Q: What does r2SCAN+U+rVV10 with independent particles and r2SCAN+U+rVV10's gap, where absorption reaches 1 per μm give for infinite-layer CaCuO₂ (remark: by direct transitions alone, 0.97 eV above the indirect gap)?
A: The optical absorption edge taken at α = 1 μm⁻¹ is 1.82 eV.

Task: estimate the r2SCAN+rVV10 with independent particles and HSE06's gap, where absorption reaches 1 per μm result for monoclinic W₂SiTeSe₅ [P2].
Answer: optical absorption edge taken at α = 1 μm⁻¹ 1.88 eV

Q: What does r2SCAN+rVV10 with independent particles and HSE06's gap, where absorption reaches 1 per μm give for orthorhombic CaNb₂O₄ [Pbcm] (remark: by direct transitions alone, 0.22 eV above the indirect gap)?
A: The optical absorption edge taken at α = 1 μm⁻¹ is 2.38 eV.

Q: What does r2SCAN+rVV10 with independent particles and HSE06's gap, where absorption reaches 1 per μm give for hexagonal ordered Rb₀.₅K₀.₅Te [P6̄2m] (remark: by direct transitions alone, 1.91 eV above the indirect gap)?
A: The optical absorption edge taken at α = 1 μm⁻¹ is 2.92 eV.

Q: What does r2SCAN+U with independent particles and r2SCAN+U's gap, where absorption reaches 1 per μm give for orthorhombic LuCuO₃ [Ama2] (remark: by direct transitions alone, 0.55 eV above the indirect gap)?
A: The optical absorption edge taken at α = 1 μm⁻¹ is 1.54 eV.

Task: estimate the r2SCAN+rVV10 with independent particles and HSE06's gap, where absorption reaches 1 per μm result for monoclinic Zn₄Sn₂SeS₃Cl₈ [P2/c] (remark: by direct transitions alone, 0.42 eV above the indirect gap).
Answer: optical absorption edge taken at α = 1 μm⁻¹ 2.72 eV

Q: What does r2SCAN+U with independent particles and HSE06's gap, where absorption reaches 1 per μm give for delafossite copper(I) ferrite (gap: HSE06, wavelength: 589, thickness: 30) (remark: by direct transitions alone, 0.20 eV above the indirect gap)?
A: The optical absorption edge taken at α = 1 μm⁻¹ is 1.89 eV.

Task: estimate the r2SCAN with independent particles and r2SCANh's gap, where absorption reaches 1 per μm result for trigonal bismuth pyrotitanate [P3₂] (gap: own, wavelength: 589, thickness: 500).
Answer: optical absorption edge taken at α = 1 μm⁻¹ 3.76 eV

Task: estimate the r2SCAN with independent particles and G0W0's gap, where absorption reaches 1 per μm result for LiLuMg18Se16S4 [P3m1] (gap: G0W0, wavelength: 490, thickness: 500) (remark: by direct transitions alone, 2.89 eV above the indirect gap).
Answer: optical absorption edge taken at α = 1 μm⁻¹ 4.56 eV

Q: What does r2SCAN with independent particles and HSE06's gap, where absorption reaches 1 per μm give for rutile (titania) (remark: 0.51 eV above the gap)?
A: The optical absorption edge taken at α = 1 μm⁻¹ is 3.89 eV.

Task: estimate the r2SCAN with independent particles and HSE06's gap, where absorption reaches 1 per μm result for CuIn2Se3Cl [Cm].
Answer: optical absorption edge taken at α = 1 μm⁻¹ 1.34 eV

Task: estimate the r2SCAN with independent particles and HSE06's gap, where absorption reaches 1 per μm result for Ca2AgO3 [P-1] (remark: by direct transitions alone, 0.08 eV above the indirect gap).
Answer: optical absorption edge taken at α = 1 μm⁻¹ 1.32 eV

Q: What does r2SCAN with independent particles and HSE06's gap, where absorption reaches 1 per μm give for monoclinic SiP₄SeCl₂ [P2₁/c]?
A: The optical absorption edge taken at α = 1 μm⁻¹ is 1.50 eV.

Q: What does r2SCAN with independent particles and G0W0's gap, where absorption reaches 1 per μm give for DyTaN2S [P3m1] (remark: by direct transitions alone, 0.78 eV above the indirect gap)?
A: The optical absorption edge taken at α = 1 μm⁻¹ is 2.58 eV.

Task: estimate the r2SCAN+rVV10 with independent particles and HSE06's gap, where absorption reaches 1 per μm result for monoclinic sodium pentazolate [C2/c] (gap: HSE06, wavelength: 589, thickness: 500) (remark: by direct transitions alone, 0.13 eV above the indirect gap).
Answer: optical absorption edge taken at α = 1 μm⁻¹ 7.53 eV

Q: What does r2SCAN+U with independent particles and r2SCAN+U's gap, where absorption reaches 1 per μm give for orthorhombic barium cuprate [Cmcm] (remark: by direct transitions alone, 0.07 eV above the indirect gap)?
A: The optical absorption edge taken at α = 1 μm⁻¹ is 1.67 eV.

Q: What does r2SCAN+rVV10 with independent particles and HSE06's gap, where absorption reaches 1 per μm give for trigonal HgMoAsPSe₂ [P3m1] (gap: HSE06, wavelength: 954, thickness: 500)?
A: The optical absorption edge taken at α = 1 μm⁻¹ is 1.23 eV.

Task: estimate the r2SCAN+U with independent particles and r2SCAN+U's gap, where absorption reaches 1 per μm result for monoclinic SrLaNbVO₆ [Pc] (remark: by direct transitions alone, 0.33 eV above the indirect gap).
Answer: optical absorption edge taken at α = 1 μm⁻¹ 1.30 eV

Q: What does r2SCAN with independent particles and HSE06's gap, where absorption reaches 1 per μm give for orthorhombic La₅GaTi₄O₁₇ [Pnnm] (remark: by direct transitions alone, 0.34 eV above the indirect gap)?
A: The optical absorption edge taken at α = 1 μm⁻¹ is 4.55 eV.

Q: What does r2SCAN+rVV10 with independent particles and HSE06's gap, where absorption reaches 1 per μm give for monoclinic Li₈Cu₈B₉C₃₀N₉I₁₆ [P2] (gap: HSE06, wavelength: 589, thickness: 500)?
A: The optical absorption edge taken at α = 1 μm⁻¹ is 0.92 eV.

Task: estimate the an independent-particle absorption spectrum (r2SCAN+rVV10, shifted to HSE06's gap) result for orthorhombic dipotassium pentaselenide [Cmcm] (remark: 0.41 eV above the gap).
Answer: optical absorption edge taken at α = 1 μm⁻¹ 1.56 eV

Q: What does r2SCAN with independent particles and HSE06's gap, where absorption reaches 1 per μm give for hexagonal InGaO₃ [P6₃/mmc] (gap: HSE06, wavelength: 589, thickness: 500) (remark: by direct transitions alone, 0.26 eV above the indirect gap)?
A: The optical absorption edge taken at α = 1 μm⁻¹ is 3.54 eV.

Task: estimate the r2SCAN+U with independent particles and HSE06's gap, where absorption reaches 1 per μm result for Ag2CoFeO4 [R-3m] (gap: HSE06, wavelength: 193, thickness: 500) (remark: by direct transitions alone, 0.28 eV above the indirect gap).
Answer: optical absorption edge taken at α = 1 μm⁻¹ 2.78 eV

Q: What does r2SCAN+rVV10 with independent particles and HSE06's gap, where absorption reaches 1 per μm give for monoclinic RbKZrTe₃ [C2/m] (remark: by direct transitions alone, 0.24 eV above the indirect gap)?
A: The optical absorption edge taken at α = 1 μm⁻¹ is 2.01 eV.